1. single Br_Ti substitution 2.2 Å below the (100) surface of TiN: rev-vdW-DF2 (remark: metastable, as a structure with a displaced host atom lies over 1 eV lower) height of Br relative to the top atomic plane of the clean surface -2.56 Å, Br displacement from the ideal lattice site 0.36 Å, nearest-neighbor Br–N distance 2.20 Å, nearest-neighbor Br–Ti distance 2.53 Å, net charge on bromine (Bader partitioning) -0.19 e, max. host atom displacement 0.46 Å